When the Pt-Zn compound PtZn7 (Fm-3m, cubic) is calculated with HSE06 hybrid DFT, the bulk modulus is 106 GPa.
When a Pt substitutional (Pt(Ag)) in Ag (silver) (Fm-3m, cubic) (doped with 12.5% platinum) is calculated with WC, the density of electronic states g(E) within roughly 0.4 eV on either side of the Fermi level is 0.261 states/eV per atom.
When Zn substituting for Ge in orthorhombic CuGeO3 (Pmma) (1 in 8) is calculated with HSE06+D3(BJ) (remark: not the ground state; doubtful: it includes the strain energy of another functional's geometry), the energy of substitution is 4.53 eV.
When a (100) slab of Sr-Rh-Ga compound SrRhGa3 (I4mm, tetragonal) (thickness t = 10.8 Å) is calculated with r2SCAN meta-GGA, the surface energy per unit area is 0.98 J/m².
We ran r2SCAN meta-GGA on Al2 B3 Ga1 In2 P8 (P222, orthorhombic) and found that its density is 3.665 g/cm³, its mean NN distance is 2.165 Å, its a is 5.144 Å, its lattice parameter b is 5.170 Å, its unit-cell edge length c is 10.79 Å and its mean interatomic distance between gallium and its 4 nearest neighbouring atoms is 2.355 Å.
When the vanadium tin sulfide VSnS4 (Imma, orthorhombic) is calculated with DFT (PBEsol), the mean atomic volume is 20.8 Å^3/atom.
We ran DFT-LDA on a (001) slab of Au3 Bi1 In1 Sb1 (P21/m, monoclinic) (thickness t = 8.8 Å) (remark: doubtful: it includes the strain energy of another functional's geometry) and found that its surface energy per unit area is 0.52 J/m².
When a neutral missing Mg atom (v(Mg)) in Mg1 O4 Si1 Zn1 (Pmc21, orthorhombic) (28-atom host supercell, chemical potentials taken from the elemental phases) is calculated with PET-OMat-S+D3(BJ) (machine-learned potential), the formation enthalpy is 7.22 eV.